{"compound": "RbNa3Be4Cl12", "space_group": "R32, rhombohedral", "method": "r2SCAN + spin-orbit coupling", "magnitude of the valence-band spin splitting [meV]": 0.00, "conduction band spin-splitting energy [meV]": 0.00}
{"compound": "K3Tl(SO4)2", "space_group": "P-3m1", "method": "r2SCAN + spin-orbit coupling", "magnitude of the valence-band spin splitting [meV]": 0.00, "spin-splitting parameter α of the valence band [eV Å]": 0.00, "conduction band spin-splitting energy [meV]": 0.00, "conduction-band spin-splitting coefficient α [eV Å]": 0.00}
{"compound": "CaLaON", "space_group": "Pbcm", "method": "r2SCAN + spin-orbit coupling", "magnitude of the valence-band spin splitting [meV]": 0.00, "spin-splitting parameter α of the valence band [eV Å]": 0.00, "conduction band spin-splitting energy [meV]": 0.00, "conduction-band spin-splitting coefficient α [eV Å]": 0.00}
{"compound": "Li2Nb4O11", "space_group": "C2/m, monoclinic", "method": "r2SCAN + spin-orbit coupling", "magnitude of the valence-band spin splitting [meV]": 0.00, "spin-splitting parameter α of the valence band [eV Å]": 0.00, "conduction band spin-splitting energy [meV]": 0.00, "conduction-band spin-splitting coefficient α [eV Å]": 0.00}
{"compound": "C16H12Ag2N8", "space_group": "P-1", "method": "r2SCAN + spin-orbit coupling", "magnitude of the valence-band spin splitting [meV]": 0.00, "spin-splitting parameter α of the valence band [eV Å]": 0.00, "conduction band spin-splitting energy [meV]": 0.00, "conduction-band spin-splitting coefficient α [eV Å]": 0.00}
{"compound": "C24H40FeN2O4", "space_group": "P-1", "method": "r2SCAN + spin-orbit coupling", "magnitude of the valence-band spin splitting [meV]": 0.00, "spin-splitting parameter α of the valence band [eV Å]": 0.00, "conduction band spin-splitting energy [meV]": 0.00, "conduction-band spin-splitting coefficient α [eV Å]": 0.00}
{"compound": "CsScF4", "space_group": "Pmmn, orthorhombic", "method": "r2SCAN + spin-orbit coupling", "magnitude of the valence-band spin splitting [meV]": 0.00, "spin-splitting parameter α of the valence band [eV Å]": 0.00, "conduction band spin-splitting energy [meV]": 0.00, "conduction-band spin-splitting coefficient α [eV Å]": 0.00}
{"compound": "Sr3GaP3", "space_group": "Pnma, orthorhombic", "method": "r2SCAN + spin-orbit coupling", "magnitude of the valence-band spin splitting [meV]": 0.00, "spin-splitting parameter α of the valence band [eV Å]": 0.00, "conduction band spin-splitting energy [meV]": 0.00, "conduction-band spin-splitting coefficient α [eV Å]": 0.00}
{"compound": "cesium bis(fluorosulfonyl)amide", "space_group": "P21/c, monoclinic", "method": "r2SCAN + spin-orbit coupling", "magnitude of the valence-band spin splitting [meV]": 0.00, "spin-splitting parameter α of the valence band [eV Å]": 0.00, "conduction band spin-splitting energy [meV]": 0.00, "conduction-band spin-splitting coefficient α [eV Å]": 0.00}
{"compound": "InAsSe", "space_group": "Pnma", "method": "r2SCAN + spin-orbit coupling", "magnitude of the valence-band spin splitting [meV]": 0.00, "spin-splitting parameter α of the valence band [eV Å]": 0.00, "conduction band spin-splitting energy [meV]": 0.00, "conduction-band spin-splitting coefficient α [eV Å]": 0.00}
{"compound": "MgZn2Te3", "space_group": "Cc, monoclinic", "method": "r2SCAN + spin-orbit coupling", "magnitude of the valence-band spin splitting [meV]": 0.00, "conduction band spin-splitting energy [meV]": 0.00}
{"compound": "Ba3Al10TiO20", "space_group": "C2/m, monoclinic", "method": "r2SCAN + spin-orbit coupling", "magnitude of the valence-band spin splitting [meV]": 0.00, "spin-splitting parameter α of the valence band [eV Å]": 0.00, "conduction band spin-splitting energy [meV]": 0.00, "conduction-band spin-splitting coefficient α [eV Å]": 0.00}
{"compound": "BaAgAuGeS4", "space_group": "C2, monoclinic", "method": "r2SCAN + spin-orbit coupling", "magnitude of the valence-band spin splitting [meV]": 6, "spin-splitting parameter α of the valence band [eV Å]": 0.17, "conduction band spin-splitting energy [meV]": 3, "conduction-band spin-splitting coefficient α [eV Å]": 0.11}
{"compound": "arsenic(V) sulfide", "space_group": "C2/c, monoclinic", "method": "r2SCAN + spin-orbit coupling", "magnitude of the valence-band spin splitting [meV]": 0.00, "spin-splitting parameter α of the valence band [eV Å]": 0.00, "conduction band spin-splitting energy [meV]": 0.00, "conduction-band spin-splitting coefficient α [eV Å]": 0.00}
{"compound": "RbKAu4P2", "space_group": "I-4m2, tetragonal", "method": "r2SCAN + spin-orbit coupling", "magnitude of the valence-band spin splitting [meV]": 0.00, "conduction band spin-splitting energy [meV]": 0.00, "conduction-band spin-splitting coefficient α [eV Å]": 0.15}
{"compound": "AuSiAs", "space_group": "C2, monoclinic", "method": "r2SCAN + spin-orbit coupling", "magnitude of the valence-band spin splitting [meV]": 37, "conduction band spin-splitting energy [meV]": 45}
{"compound": "skutterudite CoAs3", "space_group": "Im-3", "method": "r2SCAN + spin-orbit coupling", "magnitude of the valence-band spin splitting [meV]": 0.00, "spin-splitting parameter α of the valence band [eV Å]": 0.00, "conduction band spin-splitting energy [meV]": 0.00, "conduction-band spin-splitting coefficient α [eV Å]": 0.00}
{"compound": "C14H11F6N2OP", "space_group": "P-1, triclinic", "method": "r2SCAN + spin-orbit coupling", "magnitude of the valence-band spin splitting [meV]": 0.00, "spin-splitting parameter α of the valence band [eV Å]": 0.00, "conduction band spin-splitting energy [meV]": 0.00, "conduction-band spin-splitting coefficient α [eV Å]": 0.00}
{"compound": "C12H12Br3N2Sb", "space_group": "P-1, triclinic", "method": "r2SCAN + spin-orbit coupling", "magnitude of the valence-band spin splitting [meV]": 0.00, "spin-splitting parameter α of the valence band [eV Å]": 0.00, "conduction band spin-splitting energy [meV]": 0.00, "conduction-band spin-splitting coefficient α [eV Å]": 0.00}
{"compound": "RaSi6N8", "space_group": "Imm2, orthorhombic", "method": "r2SCAN + spin-orbit coupling", "magnitude of the valence-band spin splitting [meV]": 1, "conduction band spin-splitting energy [meV]": 0.00}
{"compound": "Rb2PtI2Br4", "space_group": "I4/mmm, tetragonal", "method": "r2SCAN + spin-orbit coupling", "magnitude of the valence-band spin splitting [meV]": 0.00, "spin-splitting parameter α of the valence band [eV Å]": 0.00, "conduction band spin-splitting energy [meV]": 0.00, "conduction-band spin-splitting coefficient α [eV Å]": 0.00}
{"compound": "InTaO3", "space_group": "C2/m", "method": "r2SCAN + spin-orbit coupling", "magnitude of the valence-band spin splitting [meV]": 0.00, "spin-splitting parameter α of the valence band [eV Å]": 0.00, "conduction band spin-splitting energy [meV]": 0.00, "conduction-band spin-splitting coefficient α [eV Å]": 0.00}
{"compound": "Tl3CeBr2Cl6", "space_group": "P2/m", "method": "r2SCAN + spin-orbit coupling", "magnitude of the valence-band spin splitting [meV]": 0.00, "spin-splitting parameter α of the valence band [eV Å]": 0.00, "conduction band spin-splitting energy [meV]": 0.00, "conduction-band spin-splitting coefficient α [eV Å]": 0.00}
{"compound": "NbOCl2", "space_group": "C2", "method": "r2SCAN + spin-orbit coupling", "magnitude of the valence-band spin splitting [meV]": 2, "conduction band spin-splitting energy [meV]": 0.00}
{"compound": "CuNbO3", "space_group": "P21/c, monoclinic", "method": "r2SCAN + spin-orbit coupling", "magnitude of the valence-band spin splitting [meV]": 0.00, "spin-splitting parameter α of the valence band [eV Å]": 0.00, "conduction band spin-splitting energy [meV]": 0.00, "conduction-band spin-splitting coefficient α [eV Å]": 0.00}
{"compound": "Hf3TiS8", "space_group": "R-3m, rhombohedral", "method": "r2SCAN + spin-orbit coupling", "magnitude of the valence-band spin splitting [meV]": 0.00, "spin-splitting parameter α of the valence band [eV Å]": 0.00, "conduction band spin-splitting energy [meV]": 0.00, "conduction-band spin-splitting coefficient α [eV Å]": 0.00}
{"compound": "Cs4Ga5Al", "space_group": "C2, monoclinic", "method": "r2SCAN + spin-orbit coupling", "magnitude of the valence-band spin splitting [meV]": 3, "conduction band spin-splitting energy [meV]": 0.00}
{"compound": "Na2Ag2CdBr6", "space_group": "C2/m, monoclinic", "method": "r2SCAN + spin-orbit coupling", "magnitude of the valence-band spin splitting [meV]": 0.00, "spin-splitting parameter α of the valence band [eV Å]": 0.00, "conduction band spin-splitting energy [meV]": 0.00, "conduction-band spin-splitting coefficient α [eV Å]": 0.00}
{"compound": "C17H17N3O4", "space_group": "P1, triclinic", "method": "r2SCAN + spin-orbit coupling", "magnitude of the valence-band spin splitting [meV]": 0.00, "conduction band spin-splitting energy [meV]": 0.00}
{"compound": "Lu4Hf3O12", "space_group": "P-1", "method": "r2SCAN + spin-orbit coupling", "magnitude of the valence-band spin splitting [meV]": 0.00, "spin-splitting parameter α of the valence band [eV Å]": 0.00, "conduction band spin-splitting energy [meV]": 0.00, "conduction-band spin-splitting coefficient α [eV Å]": 0.00}
{"compound": "Ac6WO12", "space_group": "R-3", "method": "r2SCAN + spin-orbit coupling", "magnitude of the valence-band spin splitting [meV]": 0.00, "spin-splitting parameter α of the valence band [eV Å]": 0.00, "conduction band spin-splitting energy [meV]": 0.00, "conduction-band spin-splitting coefficient α [eV Å]": 0.00}
{"compound": "C7H6ClN3", "space_group": "P21/c, monoclinic", "method": "r2SCAN + spin-orbit coupling", "magnitude of the valence-band spin splitting [meV]": 0.00, "spin-splitting parameter α of the valence band [eV Å]": 0.00, "conduction band spin-splitting energy [meV]": 0.00, "conduction-band spin-splitting coefficient α [eV Å]": 0.00}